At the PBEsol on rescaled r2SCAN geometries level, a freestanding 0.87-nm-diameter nanowire oriented along the [2-1-10] direction of Pd2Si in P-62m, hexagonal (27 atoms/cell, cell formula Pd18Si9, 300 K, I ∥ wire axis) (remark: not checked against measurements; partly reconstructed from the ideal cut; very sensitive to the Fermi level) shows a conductance in the ballistic limit (Fermi energy shifted by -0.2 eV) of 2.30 G₀, a conductance in the ballistic limit (Fermi energy shifted by -0.1 eV) of 1.55 G₀, a conductance in the ballistic limit (Fermi energy shifted by +0.1 eV) of 5.60 G₀ and a conductance in the ballistic limit (Fermi energy shifted by +0.2 eV) of 3.39 G₀.
At the r²SCAN level, a freestanding 0.8-nm-diameter nanowire oriented along the [110] direction of Al2Sc in Fd-3m, cubic (15 atoms/cell, cell formula Al10Sc5, 300 K, I ∥ wire axis) (remark: not checked against measurements; magnetic here, unlike the bulk, perhaps spuriously; very sensitive to the Fermi level) shows a conductance in the ballistic limit (Fermi energy shifted by -0.2 eV) of 1.81 G₀, a conductance in the ballistic limit (Fermi energy shifted by -0.1 eV) of 1.93 G₀, a conductance in the ballistic limit (Fermi energy shifted by +0.1 eV) of 2.37 G₀ and a conductance in the ballistic limit (Fermi energy shifted by +0.2 eV) of 2.68 G₀.